DFT results

- Ca$_3$AgMg$_2$ intermetallic [P4/mmm, #123]: r2SCAN calculated density 2.635 g/cm3, average nearest-neighbor distance ⟨d$_{NN}$⟩ 3.316 Å, lattice parameter a 3.820 Å, c-axis lattice parameter 11.95 Å, mean Mg-site bond distance (CN = 14) 3.622 Å
- magnesium oxide (MgO) [R3m, #160]: r2SCAN calculated density 2.821 g/cm3, average nearest-neighbor distance ⟨d$_{NN}$⟩ 1.973 Å, lattice parameter a 3.247 Å, mean Mg-site bond distance (CN = 4) 1.976 Å; vs lab value: MgO (periclase, Fm-3m): density 3.58 g/cm³ (298 K)
- gallium indium sulfide (Ga$_3$In$_2$S$_2$) [R$\bar{3}$m, #166]: r2SCAN calculated density 5.816 g/cm3, average nearest-neighbor distance ⟨d$_{NN}$⟩ 2.750 Å, lattice parameter a 5.789 Å, c-axis lattice parameter 14.84 Å, mean Ga-site bond distance (CN = 2) 2.683 Å
- RuAl$_7$ intermetallic [P2/m, #10]: r2SCAN calculated density 3.962 g/cm3, average nearest-neighbor distance ⟨d$_{NN}$⟩ 2.669 Å, lattice parameter a 4.706 Å, b lattice parameter 2.910 Å, c-axis lattice parameter 8.996 Å, cell angle beta (conventional cell) 99.51 degrees